ZrTiSi2 in Pmc21, (010) surface, 5.1 Å film by PET-OMAD-S (machine-learned potential) => surface formation energy 2.30 J m-2
hexagonal HCdOCl in No. 186, Al_Cd defect, 1 in 8 by GGA-PBEsol => unit cell dimension a 3.633 Å, c lattice constant 10.25 Å, avg. dopant–NN distance (3 neighbors) 1.887 Å, relative change in mean atomic volume -1.285 %